{"compound": "amorphous indium-zinc oxide (1:1 In:Zn)", "system": "In atom (neighbours O at 2.09, 2.11, 2.22, 2.25, 2.27 and 2.47 Å; nearest metal Zn at 3.12 Å; 3.2 Å from the defect) at interstitial H (charge +1; as a hydroxyl; nearest metals In at 2.6 Å, Zn at 2.6 Å, In at 2.6 Å, In at 2.7 Å and In at 3.2 Å)", "method": "HSE06 ΔSCF on r²SCAN geometries", "remark": "not checked against measurements; a learned potential made the glass; without the cell's charged background, about 0.2 eV higher per unit of positive charge", "ΔBE(In 3d) relative to the In mean in the defect-free film [eV]": 0.20}